Calculated properties

Task: estimate the r²SCAN+D3(BJ) result for Zn2Mg2SeTe3 (space group R3m).
Answer: hole mass (harmonic mean over directions) 0.320 m_e

Q: What does LDA give for InKRb₂I₂Br₂ (space group P2/m, #10) (remark: doubtful)?
A: The hole mass (harmonic mean over directions) is 1.322 m_e.

Q: What does PBEsol give for HgBeSi₂P₄ (space group I4̄, #82)?
A: The hole mass (harmonic mean over directions) is 0.277 m_e, the shear modulus (Hill average) is 53.76 GPa, the Young's modulus (Hill average) is 134.8 GPa, the elastic constant C11 is 141.0 GPa and the elastic constant C12 is 64.37 GPa.

Task: estimate the PBEsol result for WLi₃O₃F₃ (space group R3, #146).
Answer: hole mass (harmonic mean over directions) 3.494 m_e, shear modulus (Hill average) 34.70 GPa, Young's modulus (Hill average) 88.11 GPa, elastic constant C11 118.9 GPa and elastic constant C12 40.92 GPa

Task: estimate the TM result for BeCd3Se2Te2 (space group Pmm2).
Answer: hole mass (harmonic mean over directions) 0.233 m_e

Q: What does PBEsol give for CsRbH2 (space group R3m)?
A: The hole mass (harmonic mean over directions) is 0.717 m_e, the shear modulus (Hill average) is 7.44 GPa, the Young's modulus (Hill average) is 18.35 GPa, the elastic constant C11 is 20.61 GPa and the elastic constant C12 is 7.87 GPa.

Task: estimate the AM05 result for Nb₂LiKO₆ (space group R3m, #160).
Answer: hole mass (harmonic mean over directions) 1.635 m_e

Task: estimate the LDA result for H₆O₂ICl (space group R3m, #160) (remark: doubtful: it relaxed to a cell whose proportions differ from the given one's by over 8%).
Answer: hole mass (harmonic mean over directions) 1.643 m_e, shear modulus (Hill average) 8.50 GPa, Young's modulus (Hill average) 21.85 GPa, elastic constant C11 43.99 GPa, elastic constant C12 19.60 GPa and elastic constant C13 12.18 GPa

Task: estimate the LDA+SOC result for BeK₂Cs₂As₂ (space group R3̄m, #166).
Answer: hole mass (harmonic mean over directions) 1.325 m_e

Q: What does LDA give for AlInBP₃ (space group P3m1, #156) (remark: doubtful: the gap is so narrow that the bands may be inverted)?
A: The hole mass (harmonic mean over directions) is 0.249 m_e.

Q: What does PBEsol give for Cd₂PbS₂Se (space group Cmc2₁, #36)?
A: The hole mass (harmonic mean over directions) is 1.078 m_e.

Task: estimate the r2SCAN result for Mg6SeSTe4 (space group C2/m).
Answer: hole mass (harmonic mean over directions) 0.376 m_e